Simulation summary

Formula, Case, Theory, Remark, Hf-177 isotropic HFCC [MHz], ¹⁷⁷Hf anisotropic hyperfine parameter b (A∥ = a + 2b) [MHz]
baddeleyite-type HfO₂, "tantalum interstitial, charge -2, spin 1/2, about C1 symmetry, nucleus: Hf with 7 O at 2.11 to 2.27 Å, 3.23 Å from the atom with the most spin", PBEsol on HSE06 geometries, "hardly checked against measurements for such a metal; this charge is never the stable one; the orbital term is left out, and may be large; the isotropic part lacks core polarization", 0.92, 3.72